DFT results

compound & system & theory & remark & segregation energy at the most stable site, relative to a substitutional site in bulk TaN (negative = favorable segregation) [eV] \\
\hline
Al_Ta substitutional defect at the (10$\bar{1}$2) twin boundary in WC-type TaN & one solute atom per 0.69 nm² & RPBE & not checked against measurements & -1.07 \\